- Cs2PbBr3Cl [Immm]: r²SCAN+rVV10 shifted to the HSE06 gap index of refraction for a-polarized light (589 nm) 1.91, RI at 589 nm (along b) 2.05, refractive index at 589 nm for light polarized along c 1.91
- C12H11ClN4O [#2]: r²SCAN+rVV10 shifted to the HSE06 gap 589 nm refractive index along an indicatrix axis inclined at 29° to b 1.67, RI at 589 nm (31° from the c axis) 1.89, index of refraction at 589 nm along a principal axis tilted 48° from a 2.15
- NpO2(IO3) [#33]: r²SCAN shifted to the HSE06 gap index of refraction for a-polarized light (589 nm) 1.90, RI at 589 nm (along b) 2.02, refractive index at 589 nm for light polarized along c 1.88
- EuUO3 [#62]: r²SCAN+U shifted to the HSE06 gap index of refraction for a-polarized light (589 nm) 2.72, RI at 589 nm (along b) 2.73, refractive index at 589 nm for light polarized along c 2.76
- Sr6Au2N3Cl [P-3m1]: r²SCAN shifted to the HSE06 gap refractive index perpendicular to the c axis at 589 nm 3.14, refractive index at 589 nm for light polarized along c 3.57
- LaCoN3 [C2/m]: r²SCAN shifted to the HSE06 gap index of refraction at 589 nm along a principal axis tilted 16° from a 2.90, RI at 589 nm (along b) 2.90, RI at 589 nm (29° from the c axis) 4.84
- CaAc2ZrO6 [#14]: r²SCAN shifted to the HSE06 gap RI at 589 nm (24° from the c axis) 2.00, RI at 589 nm (along b) 2.02, index of refraction at 589 nm along a principal axis tilted 11° from a 2.03
- KZn4(PO4)3 [Pccn]: r²SCAN shifted to the HSE06 gap index of refraction for a-polarized light (589 nm) 1.61, RI at 589 nm (along b) 1.60, refractive index at 589 nm for light polarized along c 1.61